DFT results

(100) YAsO surface (Imm2), 3.9 Å slab by HSE06 (remark: doubtful: it includes the strain energy of another functional's geometry) => surface energy per unit area 0.65 J m⁻²
(100) In2GaAlTe4 surface (C2), 17.6 Å slab by HSE06 (remark: doubtful: it includes the strain energy of another functional's geometry) => surface energy per unit area 0.21 J m⁻²
(311) L12-ordered Au3Cu surface, 6.0 Å slab by PBEsol => surface energy per unit area 1.34 J m⁻²
(110) PdHg surface (P213), 11.0 Å slab by HSE06 (remark: doubtful: it includes the strain energy of another functional's geometry) => surface energy per unit area 0.81 J m⁻²
(11-20) CoNi2Cu surface (R-3m), 3.7 Å slab by HSE06 (remark: doubtful: it includes the strain energy of another functional's geometry) => surface energy per unit area 1.51 J m⁻²
(001) Zr4Al surface (I4/m), 6.4 Å slab by r²SCAN => surface energy per unit area 1.60 J m⁻²
(010) Ag2CdGeSe3Te surface (Cm), 4.2 Å slab by LDA (remark: doubtful: it includes the strain energy of another functional's geometry) => surface energy per unit area 0.52 J m⁻²
(100) Ti2Al5 surface (C2/m), 17.0 Å slab by HSE06 (remark: doubtful: it includes the strain energy of another functional's geometry) => surface energy per unit area 2.03 J m⁻²
(010) Mg4La2PtAg surface (Amm2), 11.0 Å slab by PET-OMat-S (machine-learned potential) => surface energy per unit area 0.83 J m⁻²
(010) Pd2In surface (Pnma), 4.2 Å slab by HSE06 (remark: doubtful: it includes the strain energy of another functional's geometry) => surface energy per unit area 1.24 J m⁻²
(11-20) TaNbCN surface (P3m1), 6.0 Å slab by PBEsol => surface energy per unit area 3.07 J m⁻²
(11-20) Ti4AuAsN2 surface (P-6m2), 6.1 Å slab by r²SCAN => surface energy per unit area 1.83 J m⁻²